Simulation summary

Q: What does DFT-HSE06 give for Ca5Mg3Si4 in P-43m, No. 215?
A: The formation energy is -0.36 eV/atom.